Calculated properties

Q: What does r2SCAN on HSE06 geometries give for an As-for-O substitution in wurtzite zinc(II) oxide (charge +1, spin 1, about C1 symmetry, nucleus: Zn with 3 O at 1.93 to 1.94 Å and 1 As at 2.47 Å, 2.47 Å from the atom with the most spin) (remark: the isotropic part lacks core polarization)?
A: The isotropic part of the zinc-67 hyperfine coupling is -12.7 MHz and the b(⁶⁷Zn) (hyperfine convention A∥ = a + 2b) is 4.28 MHz.

Q: What does DD-PBE0 on HSE06 geometries give for a complex of a Mg-for-Zn substitution and a Zn-on-Ga antisite in indium gallium zinc oxide (P2/m, #10) (Ga and Zn ordered in rows, charge 0, spin 1/2, about C1 symmetry, nucleus: Zn with 4 O at 1.94 to 1.99 Å, part of the defect, 2.54 Å from the atom with the most spin) (remark: the isotropic part lacks core polarization)?
A: The isotropic part of the zinc-67 hyperfine coupling is -18.8 MHz and the b(⁶⁷Zn) (hyperfine convention A∥ = a + 2b) is 2.05 MHz.